DFT results

Compound	Space group	System	Theory	Volume [Å³/atom]
TiNbWAl	P4mm	at 2.5 GPa	DFT (PBEsol)	15.9
ruthenium dinitride	Pnnm	-	r²SCAN+rVV10	9.0
CaMnAs	P4/nmm	-	rVV10	19.3
La2PdCuGe2	P-6m2	+2.4% uniaxial deformation along [1-100]	HISS	22.9